Simulation summary

Within r2SCAN meta-GGA, an aluminum-for-platinum substitution (AlPt) in Pt₂Rh₂Ti₃ (#12) (sublattice concentration 1/8) is found to have an energy of substitution of 0.52 eV.
Si substituting for Al in Hf2WAl3 (R-3m) (1 in 12) was studied in MS-B86bl (remark: doubtful: it includes the strain energy of another functional's geometry), where its energy of substitution equals -0.18 eV.
Within DFT (PBEsol), a calcium-for-indium substitution (CaIn) in Ni3Sn-type InNi₃ (sublattice concentration 1/6) is found to have an energy of substitution of 1.04 eV.
Within r2SCAN meta-GGA, a cadmium-for-indium substitution (CdIn) (site 6 of 6) in In₃P₂Sb (#8) (sublattice concentration 1/18) (remark: doubtful) is found to have an energy of substitution of 0.60 eV.
An aluminum-for-cobalt substitution (AlCo) (6-fold site) in Co₇Ge₆Zr₄ (#229) (sublattice concentration 1/14) was studied in r2SCAN meta-GGA, where its energy of substitution equals 1.49 eV.
Within HSE06 hybrid DFT, an arsenic-for-sulfur substitution (AsS) (site 1 of 7) in Mg₂S₇SeZn₆ (#6) (sublattice concentration 1/14) (remark: doubtful: it includes the strain energy of another functional's geometry) is found to have an energy of substitution of 2.79 eV.
Within r2SCAN meta-GGA, a hafnium-for-zirconium substitution (HfZr) (site 2 of 2) in MoN₂Zr (#148) (sublattice concentration 1/12) (remark: doubtful) is found to have an energy of substitution of -0.07 eV.
Al substituting for Ga (11-fold site) in CoGa2 (P21/m) (1 in 24) was studied in r2SCAN+SOC (remark: doubtful: it includes the strain energy of another functional's geometry), where its energy of substitution equals -0.39 eV.
C substituting for N (4-fold site) in Li4Ca3Si2N6 (C2/m) (1 in 12) was studied in HSE06 hybrid DFT (remark: doubtful: it includes the strain energy of another functional's geometry), where its energy of substitution equals 3.58 eV.
A lead-for-yttrium substitution (PbY) in Al₂N₄ScY (#160) (sublattice concentration 1/4) was studied in MACE-MPA-0 (machine-learned potential), where its energy of substitution equals 5.00 eV.
Within r2SCAN meta-GGA, a sulfur-for-nitrogen substitution (SN) (next to 3 Ca, 2 Hf and 1 Zr) in Ca₃HfN₆Zr₂ (#12) (sublattice concentration 1/18) (remark: doubtful) is found to have an energy of substitution of 0.37 eV.
A germanium-for-phosphorus substitution (GeP) in LaPS (#62) (sublattice concentration 1/8) was studied in DFT (PBEsol) (remark: doubtful), where its energy of substitution equals 0.95 eV.
Within r2SCAN meta-GGA, Cu substituting for Ag in YAgIn5 (P4/mmm) (1 in 4) is found to have an energy of substitution of -0.03 eV.
Within HSE06 hybrid DFT, a cadmium-for-zinc substitution (CdZn) in InPt₂SrZn (#119) (sublattice concentration 1/5) is found to have an energy of substitution of 0.20 eV.
Within r2SCAN meta-GGA, a manganese-for-vanadium substitution (Mn_V) (site 1 of 2) in bixbyite-type vanadium(III) oxide (sublattice concentration 1/16) (remark: doubtful: the reference from which the result counts may be unsound) is found to have an energy of substitution of 1.20 eV.
Within DFT-LDA, a beryllium-for-gallium substitution (BeGa) (site 2 of 3) in As₇Ga₆In (#44) (sublattice concentration 1/12) (remark: doubtful: it includes the strain energy of another functional's geometry) is found to have an energy of substitution of 0.61 eV.
A calcium-for-strontium substitution (CaSr) in Al₃SnSr₂ (#166) (sublattice concentration 1/8) was studied in HSE06 hybrid DFT (remark: doubtful: it includes the strain energy of another functional's geometry), where its energy of substitution equals -0.02 eV.
A zirconium-for-titanium substitution (ZrTi) in Mo₂Ti (#139) (sublattice concentration 1/9) was studied in DFT (PBEsol), where its energy of substitution equals 0.43 eV.
Within r2SCAN meta-GGA, a sodium-for-magnesium substitution (NaMg) in Mg₂MnS₈Sc₃ (#166) (sublattice concentration 1/4) is found to have an energy of substitution of 1.52 eV.
A cadmium-for-lutetium substitution (CdLu) in fergusonite lutetium niobate (#15) (sublattice concentration 1/4) was studied in HSE06 hybrid DFT (remark: doubtful: the cell isn't fully relaxed), where its energy of substitution equals 9.63 eV.
An iridium-for-iron substitution (IrFe) (next to 2 Fe and 6 Si) in diiron silicide (#164) (sublattice concentration 1/24) was studied in DFT (PBEsol), where its energy of substitution equals 0.16 eV.
A rhenium-for-hafnium substitution (ReHf) (12-fold site) in Hf₅Te₄ (#87) (sublattice concentration 1/15) was studied in MS1, where its energy of substitution equals 1.14 eV.
Y substituting for Au (next to 10 Au and 2 Sn) in Au5Sn (R32) (1 in 20) was studied in mBEEF (remark: doubtful: it includes the strain energy of another functional's geometry), where its energy of substitution equals -2.53 eV.
A rhodium-for-gallium substitution (RhGa) (site 2 of 2) in hexagonal gallium(III) sulfide (sublattice concentration 1/12) was studied in HSE06 hybrid DFT, where its energy of substitution equals 1.66 eV.